Simulation summary

TS1 (AlCl2(H2O)-PH2 + HBr, Al–P cleavage, AlP cluster model, aq.), 3 further explicit waters, etchant at 1 mol/L, its parts already together, a path on which the metal first binds the new group; at this point: H transfer
functional: ωB97M-V/SMD//B3LYP-D4
Al-P Wiberg bond order (bond to the leaving group): 0.73
IAO charge on the central Al atom: 1.07 e
charge of the departing P atom in the intrinsic atomic orbital basis: -0.08 e